Simulation summary

r2SCAN+rVV10//rev-vdW-DF2 run on SiH3SiHSiH3 adsorbed on the silicon-terminated (112) face of tetragonal WSi2 already carrying 9.6 silicon adatoms per square nanometer, simulation cell of 1.24 nm² in the surface plane (remark: the same calculation in rev-vdW-DF2 missed its lab check on clean surfaces; the surface itself rearranges) finished: formation energy with SiH4(g) and H2(g) as reference states = -1.22 eV, adsorption energy difference from the bare surface (positive if weaker) = -0.07 eV
DFT-r2SCAN run on non-crystalline In-Ga oxide of metal composition In:Ga = 3:1, O atom (bonded to 3 In and 1 Ga at 1.98 to 2.37 Å), pristine, quenched model 6 (remark: such values missed their lab check; a learned potential made the glass; the sign means little, as η is near 1) finished: nuclear quadrupole coupling constant C_Q of ¹⁷O = -2.35 MHz, quadrupolar asymmetry = 0.99
RPBE run on a 4-atom Pd cluster on TiN(111), with a full layer of F in the places of the next N, lowest form found, unreacted with the surface (remark: the same calculation in r2SCAN+rVV10 missed its lab check; rests on an intact structure that is metastable against reacting with the surface; an idealized termination) finished: E_b/n relative to isolated gas-phase atoms (positive = bound) = 1.44 eV, energy required to break up into separate 2- and 2-atom clusters on the surface = 3.59 eV
DFT-HSE06 run on O vacancy near the interface of SiO2 on Si3N4 (model 2), 1.3 Å deep in a-SiO2 from interface 1, bonded to 2 Si, for E_F at the valence band edge of a-Si3N4 and O2 molecules as the reservoir (remark: one site in one model; includes a wider rearrangement of the stack; not checked against measurements) finished: defect formation energy in charge state -1 = 9.17 eV, defect formation energy in charge state -2 = 12.95 eV
DFT-r2SCAN run on polar Pca2₁ phase of ZrO2 with 6.25 cat.% Mg and compensating vacancies on 3.12% of O sites, (001) layer under equibiaxial strain of 0%, one Zr30Mg2O62 special quasi-random cell, domain-wall-free switching through Pbcm with oxygen displaced across the cation layers (remark: not checked against measurements; the polar phase is strongly distorted; includes an atom's hop to another site) finished: barrier height for polarization switching = 143.5 meV per formula unit, ΔE between final and initial polarization states, E_final − E_initial, with dopants kept on their original sites = 20.6 meV per formula unit, P_s = ΔP/2 along the c axis = 72.8 μC cm⁻²
rev-vdW-DF2 run on bare Pt(111), ordered monolayer of the carboxylic acid C19H38O2 (R-COOH → RCOO* + ½ H2, R = octadecyl), 4.28 molecules per nm², 2 per cell (remark: this kind of calculation missed its lab check; such changes were mostly too negative) finished: work function difference (coated minus uncoated) = -2.02 eV
DFT-r2SCAN run on amorphous In-Ga-Zn oxide (In:Ga:Zn = 2:3:1), O atom (bonded to 1 In and 2 Ga; 2.84 Å from the defect) (the higher in shift of 2 such) at an O vacancy holding two H (charge 0; as two H on metals; the missing O was bonded to 1 In and 2 Ga; nearest metals Ga at 1.8 Å, In at 2.2 Å, Ga at 2.4 Å, Ga at 3.4 Å and Ga at 3.8 Å) (remark: not checked against measurements; a learned potential made the glass; with the core hole its sign may differ) finished: O 1s binding energy shift without final-state effects, relative to the O average in the defect-free film = 0.20 eV, initial-state chemical shift of the O 1s XPS binding energy from the same atom's defect-free value = -0.06 eV
r2SCAN on HSE06 geometries run on alpha-quartz germanium oxide, F_O-Al_Ge, charge -1, spin 1/2, about C1 symmetry, nucleus: O with 2 Ge at 1.73 to 1.79 Å, 1.79 Å from the atom with the most spin, the higher in isotropic coupling's size of 2 such (remark: this charge is never the stable one; in a test radical the isotropic part was over 25% off the all-electron value) finished: ¹⁷O Fermi contact term = -104 MHz, ¹⁷O anisotropic HFCC A_aniso (A∥ = A_iso + 2A_aniso) = -22.7 MHz
PBEsol on HSE06 geometries run on 4H-carborundum, O_i-Si_C, 4H polytype, charge +1, spin 1/2, on the quasi-cubic site of C, about C1 symmetry, nucleus: O with 3 Si at 1.63 to 1.96 Å, part of the defect, 1.63 Å from the atom with the most spin (remark: this charge is never the stable one) finished: ¹⁷O Fermi contact term = -58.9 MHz, ¹⁷O anisotropic HFCC A_aniso (A∥ = A_iso + 2A_aniso) = -10.4 MHz, oxygen-17 quadrupole coupling constant (QCC) = 5.12 MHz, spin-up minus spin-down electron count in the atom's Voronoi cell = 0.072 electrons
PBE0-D3(BJ)/SMD//B3LYP-D4 run on wet-chemical oxidation of the Si-Ge bond in SiGe (Si(OH)3-GeH3 cluster) by F⁻-containing aqueous H2O2, 3 additional explicit water molecules, 1 M preassociated etchant, stepwise oxidation (remark: this method missed its lab check) finished: ΔG_RC relative to isolated reactants (T = 25 °C) = -3.3 kJ/mol, Gibbs free energy of the first transition state (Si-F bond formation) relative to the separated reactants at 25 °C = 32.5 kJ/mol, ΔG for forming the first intermediate, an adduct, from the separate reactants at 25 °C = 20.9 kJ/mol, G(TS2) − G(separated reactants) for the Si–Ge bond-breaking step at 25 °C = 32.1 kJ/mol, free energy of intermediate 2, with the bond cleaved and a new group on the centre, relative to the isolated reactants at 25 °C = -3.1 kJ/mol, Gibbs energy of the third transition state relative to the separated reactants (Ge-O forms, O-O breaks and H transfer, 25 °C) = 44.4 kJ/mol
r2SCAN + one-dimensional multiphonon theory with HSE06 coupling run on m-hafnium dioxide, Sn_Hf-C_O, 3-coordinate O site, mean O–Hf bond length 2.08 Å, spin-only moments 0 μB (charge +2) and 1 μB (charge +1), charge +2 in a higher-lying local minimum (remark: a lower electronic state was found; one charge is never the lowest (negative U); the host also self-traps holes; depends on where the coupling is taken; such values missed their lab check badly, and real capture can be far faster) finished: direct NMP hole capture cross section, 300 K, charge state +1 = 2.2e-21 cm²
rev-vdW-DF2 run on clean Mo(110), band of the bend of OH bonded to three Mo (the lower in wavenumber of 2 such; one mode per cell) at the reacting site before the step OH* → O* + H* (earlier: OH is adsorbed alone), lateral cell size 1.1 nm² (remark: not checked against measurements) finished: infrared intensity I_⊥ (per cell, field perpendicular to the surface plane) = 0.9 km/mol
r2SCAN ΔSCF run on ordered Hf0.5Zr0.5O2 in Pc, monoclinic, Ta_Hf-C_O, polar orthorhombic phase, Hf and Zr in alternate (001) planes, charge -3, on the O site with 2 Hf at 2.13 to 2.25 Å and 2 Zr at 2.13 to 2.26 Å, atom: C with 1 Ta at 1.98 Å, 2 Zr at 2.14 to 2.17 Å and 1 Hf at 2.20 Å, part of the defect (remark: such values missed their lab check) finished: C 1s binding energy minus that of carbon substituting for oxygen in charge state -2 = 0.36 eV, initial-state contribution to the C 1s core-level shift relative to substitutional C on the O site in charge state -2 = 0.38 eV, final-state relaxation contribution to the C 1s BE shift (reference: C on the O sublattice at charge -2) = -0.02 eV
DFT-r2SCAN run on normal Si-O bond in the near-interface region of SiO2 on GaN(1-100), 1.3 Å into the amorphous SiO2 from interface 1, total charge 0, reaction: among the atoms of Si-O + a free H atom, a step that forms O-H (remark: one path at one site in one model; a more direct path may be much lower; not checked against measurements) finished: transition-state energy relative to the neutral site plus a free H atom = 0.91 eV
harmonic transition-state theory on optB88-vdW//rev-vdW-DF2 run on Si3H8* → SiH3SiH2SiH2* + H* step on Si-terminated t-MoSi2(112) at a CO precoverage of 9.7 nm⁻², simulation cell of 1.24 nm² in the surface plane (remark: the same calculation in rev-vdW-DF2 missed its lab check on clean surfaces' barriers; the surface itself rearranges; the layer rearranges into a lower form than its reference; the layer has a lower arrangement that the search missed; counts from the reactant's rearranged layer; the top may be too high, as its layer is in a higher form than the reactant's; may include a further rebuilding of the surface) finished: log10 of the forward rate coefficient in s⁻¹ at 200 °C = -6.4, log10 of the forward rate coefficient in s⁻¹ at 300 °C = -3.1, log10 of the forward rate coefficient in s⁻¹ at 400 °C = -0.8
LAK on r2SCAN geometries run on amorphous In-Ga-Zn-O (In:Ga:Zn = 4:2:3), O atom (bonded to 2 In and 1 Ga; 3.41 Å from the defect) at an O vacancy (charge +2; the missing O was bonded to 2 In, 1 Ga and 1 Zn; nearest metals In at 2.1 Å, Zn at 2.3 Å, Ga at 2.5 Å, In at 2.7 Å and In at 3.4 Å) (remark: such values missed their lab check; a learned potential made the glass) finished: nuclear quadrupole coupling constant C_Q of ¹⁷O = 3.22 MHz